Computed values

Formula  Symmetry  Method  Remark  Energy of formation [eV per atom]
Al3PdZr3Ge2  P-62m  PET-OMat-S (machine-learned potential)  -  -0.7
BiAgLi2Cl6  R3  PET-MAD-S 1.6+D3(BJ) (machine-learned potential)  -  -1.5
ordered Hf0.75Zr0.25  Cmmm  r2SCAN+rVV10  doubtful: it includes the strain energy of another functional's geometry  0.1
hafnium diphosphide  P6/mmm  r²SCAN  -  -0.2
InTlFrCl3  Cmmm  r²SCAN  -  -1.4
Zn7MgS7Se  P3m1  r²SCAN  -  -1.0
LaAgMoWO8  I-4  r2SCAN+rVV10  -  -2.4
Hf5Ag  P4/mmm  TM  -  0.0
AgLiRuSc3  I4/mmm  PBEsol  -  -0.3
Mo3Nb5C4  Cm  PET-MAD-S 1.6 (machine-learned potential)  -  -0.4
CuZnBaSi  R3m  r²SCAN  -  -0.3
GeSi5C6  P-4m2  r2SCAN+D3(BJ)  -  -0.3
Ga2Ca3Sb4  C2/c  PBEsol  -  -0.6
PdCuSr2Ba2O4Se2  I-4m2  LAK  doubtful: it includes the strain energy of another functional's geometry  -2.0
BiSb3Se6  Cm  PET-OMAD-S+D3(BJ) (machine-learned potential)  -  -0.3
Sn2OBr2  C2/m  r2SCAN+rVV10  -  -1.2
ZnCdMg2S4  P-42m  PBEsol  -  -1.1
AlFe2Zr2  Immm  LDA  doubtful: it includes the strain energy of another functional's geometry  -0.4
GaAuZr  C2/m  BEEF-vdW  -  -0.5
ordered Ti0.5Zr0.5Ni  Amm2  r²SCAN  -  -0.4
In3Al2SbTe6  C2/m  PET-MAD-S 1.6 (machine-learned potential)  -  -0.3
RuNO2F6  Cmmm  LDA  -  -1.7
RaPdCl6  R-3m  LAK  -  -1.5
AlBiSe3  R3m  PET-OMAD-S+D3(BJ) (machine-learned potential)  -  -0.6